Calculated properties

v2-sregTM gives WTiSiGe in Pmm2 an electronic DOS in a window of about ±0.2 eV centered on the Fermi energy of 0.389 states/eV per atom. rMS-RPBEl gives SnSiC in Imm2 an electronic DOS in a window of about ±0.2 eV centered on the Fermi energy of 0.202 states/eV per atom. DFT-PBEsol predicts that HfNbVN3 in Cm has an electronic DOS in a window of about ±0.2 eV centered on the Fermi energy of 0.548 states/eV per atom, a G_VRH of 184.7 GPa, a Young's modulus E in the Hill approximation of 459.9 GPa, a ħω_p (directional average) of 2.952 eV, a bulk resistivity × MFP, directional mean of 15.54 10⁻¹⁶ Ω m² and a Poisson's ratio νH in the Hill approximation of 0.245. DFT (LDA) gives NiSn in P63/mmc an electronic DOS in a window of about ±0.2 eV centered on the Fermi energy of 0.529 states/eV per atom and a mean Fermi speed of 6.969 10⁵ m/s.